Calculations on Ag2CdGeS4 (I-4, #82) (biaxially strained by +2.25% in the (001) plane) with MACE-MPA-0 (machine-learned potential) yield an atomic volume of 24.0 Å3/atom.

With GFN1-xTB (tight binding), we obtain for In2AlGa3As4P2 (Cm, #8) an atomic volume of 23.7 Å3/atom.

With SOGGA, we obtain for AuMg3Zn2 (Amm2, #38) an atomic volume of 16.9 Å3/atom.

Calculations on CuHg2GaSe3S (Cm, #8) with DFT (PBEsol) yield an atomic volume of 24.0 Å3/atom.

With hybrid DFT (HSE06), we obtain for Ga4BP4Sb (R3m) (at 6 GPa) an atomic volume of 18.9 Å3/atom.

Calculations on InGa5Te3Se3 (Cm, #8) with HSE06+D3(BJ) yield an atomic volume of 26.8 Å3/atom.

Calculations on Mg2Zn3Se4Te (R3m, #160) with SevenNet-0 (machine-learned potential) yield an atomic volume of 26.2 Å3/atom.

With WC, we obtain for Hf2Ti2Al3 (P6/mmm, #191) an atomic volume of 17.3 Å3/atom.